Compound; Symmetry; System; Theory; Remark; Result
the reaction Al(CH3CH(CH2)CH3)2* + Ni(tmeda)Cl2* → Al(CH3CH(CH2)CH3)2Cl* + Ni(tmeda)Cl* on Al-terminated Ni2Al3(10-11); -; tmeda: tetramethylethylenediamine; rev-vdW-DF2; "this method missed its lab check; only an estimate, as no saddle converged"; activation barrier from the separately adsorbed reactants 1.02 eV
cubic SrTiO3 (Pm-3m) doped with Nb on 12.5% of the Ti sites (2.1×10²¹ cm⁻³); -; neutral dopants in a periodic supercell, undoped r2SCAN lattice parameters, without SOC; r2SCAN meta-GGA; "not checked against measurements; forms that distort the whole host were lower"; "shift of the valence band edge on doping (aligned at the host's cores) -0.165 eV; spectral weight kept by the valence band edge 100 %; share of the valence band edge on Nb 0.0 %; shift of the conduction band edge on doping (aligned at the host's cores) -0.020 eV; spectral weight kept by the conduction band edge 88 %; share of the conduction band edge on Nb 18 %"
amorphous In-Ga oxide (In:Ga = 3:1); -; "In atom (bonded to 5 O; to 6 O without the defect; 2.33 Å from the defect) at an O vacancy (charge 0; the missing O was bonded to 3 In and 1 Ga; nearest metals Ga at 1.6 Å, In at 2.0 Å, In at 2.3 Å, In at 2.7 Å and Ga at 3.4 Å)"; r2SCAN meta-GGA; "not checked against measurements; a learned potential made the glass; it may ionize in a larger cell; with the core hole its sign may differ"; "initial-state In 1s binding-energy shift (relative to its element's mean in the defect-free film) 0.12 eV; initial-state In 1s binding-energy shift (relative to the same atom without the defect) 0.34 eV"
NH2/NH-terminated β-Si3N4(0001) (6.0 NH2/nm², 6.0 NH/nm²); -; "etch step (*N)2SiF2 + CHF3(g) → (*N)SiF3 + *N(CHF2) (CHF3 breaking the Si-N back bond; once the site has reacted with 1 HF; the site also has a dative bond to *NH2), 1.50 nm² slab model"; HSE06-D3(BJ)//r²SCAN+rVV10; "not checked against measurements; other bonds change too"; reaction energy (from the separated reactants to the product, at the best site found) 0.09 eV
hydroxylated α-Al2O3(0001), with 15.3 bridging OH per nm²; -; "reaction O-H* + (O)2Zr(NMe2)2* → (O)3Zr(NMe2)* + HNMe2 (later ligand exchange; following O-H* + Zr(NMe2)4 → O-Zr(NMe2)3* + HNMe2 and then O-H* + O-Zr(NMe2)3* → (O)2Zr(NMe2)2* + HNMe2; the grafted Zr is bonded to two O and one OH of the surface), 1.37 nm² cell"; rev-vdW-DF2//r²SCAN+rVV10; not checked against measurements; "reaction energy (to the separated products) 0.07 eV; reaction energy (to the adsorbed products, before desorption) -0.90 eV; desorption energy of the gaseous product 0.97 eV"
H2O + GeF3(NH2) reaction yielding NH3 + GeF3(OH) in water; -; undissociated solutes at 1 mol L⁻¹ in pure water, no explicit solvent molecules; ωB97M-V/SMD//B3LYP-D4; checked against only a few measurements; "Gibbs energy of reaction at 25 °C -2.9 kJ/mol; electronic energy of reaction 6.3 kJ/mol"
clean monoclinic HfO2(001) slab; -; "surface Hf atom (bonded to 6 O, and to O of the adsorbate; 1.1 Å below the adsorbate-free surface's top heavy atom) beside intact adsorbed hexafluoroacetylacetone (enol), surface concentration Γ = 0.95 nm⁻²"; PBEsol ΔSCF on r²SCAN+rVV10 geometries; "its lab check passed, but had no case like this; the surface is metastable, as it has a lower form; its calibration, in a metal, may not carry over; at best metastable, as a reacted form is lower; a bond of the surface opens; less sure for a transition metal in a compound"; core-level Hf 4f7/2 binding energy (from the vacuum level of the adsorbate-free surface, calibrated to one measured line) 21.89 eV
single Co impurity atom in a bond-switched amorphous SiO2 network at ordinary density; -; charge q = -1, EF − E_VBM = Eg/2, mean of the per-cell minimum-energy sites; HSE06 on r²SCAN geometries; "not checked against measurements; the glass is a bond-switching model"; solution energy (against a free Co atom) 1.37 eV
amorphous SiO2 with 4.1 nm⁻² Si-CH3; -; one impact of a neutral 50 eV Ar atom, incident along the normal, on a line that passes 0.98 Å from H 1.2 Å above the top and 1.54 Å from H 1.4 Å above the top, slab at 0 K; r²SCAN molecular dynamics; "not checked against measurements; the slab is thin for this impact; a longer run might end differently; one trajectory, not a mean; a learned potential made the glass"; number of the slab's bonds left broken 0.00
substitutional C on the Si site near the interface of nitrided SiO2 on 4H-SiC(11-20); -; 0.9 Å into the 4H-SiC from interface 1, at a site bonded to 1 C + 2 N + 1 O; HSE06 hybrid DFT; one site in one model; "net spin moment (charge state +1) 1 μB; length of the C atom's shortest bond, to O (charge state +1) 1.329 Å; intrinsic atomic orbital (IAO) charge of the C atom (charge state +1) 0.56 e; largest Hirshfeld spin of one atom, on C (charge state +1) 0.56 μB"
gas-phase dissociative electron attachment e⁻ + Co(acac)(CO) → Co(acac)⁻ + CO; -; acac: acetylacetonato; ωB97M-V//ωB97X-D3(BJ); not checked against measurements; thermochemical threshold energy at 0 K 1.27 eV
zincite (ZnO); -; Tc substitutional on Zn, M_tot = 3 μ_B at q = +2, M_tot = 4 μ_B at q = +1, metastable state at q = +2; DD-r²SCAN; such values missed their lab check; emission width at 0 K (hole capture at charge +1) 0.49 eV
HfSiO4; I41/amd; La on Hf's site next to a vacancy of O, charge -2, spin 1/2, about Cs symmetry, nucleus: O with 1 Si at 1.60 Å, 1 Hf at 2.06 Å and 1 La at 2.62 Å, 4.63 Å from the atom with the most spin; HSE06 hybrid DFT; -; net p spin on the atom (in its PAW sphere) 0.003 electrons
Re interstitial in a-Ni60Nb40; -; optimized from starting points in the largest free-volume pockets, avg. over sites; PBEsol on r²SCAN geometries; "not checked against measurements; a learned potential made the glass"; "solution energy (against bulk Re) 0.58 eV; solution energy at the easiest hop's saddle (against bulk Re) 2.24 eV"
interfacial As dangling bond backed by two Ga and one Al, with Cl added, in Al2O3 on As-terminated GaAs(001); -; bottom As-terminated (001) GaAs/Al2O3 interface #2, site 1.0 Å into GaAs; HSE06 hybrid DFT; "one site in one model; the site was built around H, so may be tight; a lower structure may be missing; the passivant also bonds to other atoms; not checked against measurements"; "passivation reaction energy (negative if exothermic) exchanging atoms with Cl2 molecules (Fermi level at mid-gap of GaAs) -0.32 eV; passivation reaction energy (negative if exothermic) from HCl, releasing 1/2 H2 (Fermi level at mid-gap of GaAs) 0.66 eV"
3C-SiC; F-43m; vanadium (V, which isn't a vacancy) on Si's site, 3C polytype, charge 0, spin 1/2, about D2d symmetry, nucleus: C with 4 Si at 1.89 Å, 3.61 Å from the atom with the most spin, mean of 8 alike; HSE06 hybrid DFT; -; "principal ¹³C hyperfine value (smallest in size) -0.25 MHz; principal ¹³C hyperfine value (middle in size) -0.36 MHz; principal ¹³C hyperfine value (largest in size) 1.11 MHz; core-polarization part of the isotropic ¹³C hyperfine coupling 0.02 MHz"